Calculated properties

crystal	system	theory	remark	isotropic ⁷³Ge hyperfine coupling a [MHz]	axial ⁷³Ge hyperfine coupling b (A∥ = a + 2b) [MHz]
Ge	As_Ge-V_Ge complex, at the measured lattice, charge 0, spin 1/2, about Cs symmetry, nucleus: Ge with 4 Ge at 2.44 to 2.49 Å, 5.85 Å from the atom with the most spin, mean of 2 alike	r²SCAN on HSE06 geometries	probably depends on the cell's size; sensitive to the k-mesh; rough, as it's sensitive to the k-mesh; the isotropic part lacks core polarization	-9.96	-2.20